DFT results

Task: estimate the HISS result for Gd4PtHg2Ga (space group Pmmm) (-0.75% uniaxial strain along [010]).
Answer: D(E) averaged from about 0.2 eV below to about 0.2 eV above EF 0.503 states/eV per atom, spin polarization near EF 23.80 %, largest atomic spin magnetic moment 7.169 Bohr magnetons, strain energy 0.331 meV/atom and uniaxial stress (tension positive) -0.452 GPa